Formula	Case	Functional	Remark	Deuterium isotopic shift Δν in the harmonic approximation (D substituted for the defect H) [1/cm]	Harmonic frequency ratio r = ω(H)/ω(D) for deuterium substitution of the defect's hydrogen	Δω_harm (¹⁶O → ¹⁸O at an O site 1.05 Å from the defect H) [1/cm]
quartz-type GeO2	V_Ge-H_i complex, charge -3, C1 symmetry, local vibrational mode: the highest of 3, mainly a stretch of O-H	r²SCAN	rough, as the stretch pulls hard on its neighbours	-578.8	1.349	-10.6